Crystal  Symmetry  System  Functional  Remark  Computed band gap [eV]
LaPdGeN  P4/nmm  -  GGA-PBEsol  -  0.00
Rb2AgTaS4  Fddd  (010) surface, 16.9 Å film  HSEsol  -  2.78
perovskite YCrO₃  -  -  r²SCAN  not the ground state  2.03
Ba2SnBi2  P4/mbm  -  HSE  -  0.00
Ti2Au2C  R-3m  (11-20) surface, 10.6 Å film  r²SCAN  -  0.00
Sn₃S₄Se₂  C2/m  -  rev-vdW-DF2  -  0.69
Cu₅In  Cmmm  (100) slab, slab thickness = 7.6 Å  EV93  -  0.00
Pt3Pd2  I4/mmm  (110) surface, 3.9 Å film  r2SCAN+SOC  -  0.00
InGaS2  C2/c  (001) surface, 11.9 Å film  HSE  -  1.78
Sr₂Ni₂S₅O  Amm2  -  PBEsol+DMFT  -  0.00
AlGaS2I2  Pc  -  rVV10  -  0.90
Zr₂CrN₃  Immm  (001) slab, slab thickness = 9.3 Å  HSE  -  0.00